Calculations on tetragonal Dy$_2$ScGe$_2$ [No. 127] (compare: mixture) with RPBE (remark: 4f moments left out) yield a largest atomic magnetic moment calculated with the RPBE functional of 0.00 μ_B.